Calculated properties

Formula & Symmetry & Method & min. optical phonon freq. at Γ (imag. as negative) [1/cm] \\
\hline
cubic Al6CuAg & Fm-3m & HSE03 & 59.02 \\